- monoanion [CrO2F3]⁻ in water solution, TBP geometry, singlet: B3LYP-D4/C-PCM with no outer waters minimum Cr–F bond length 1.818 Å, maximum Cr–F bond length 1.841 Å, Cr–O(oxo) bond distance 1.565 Å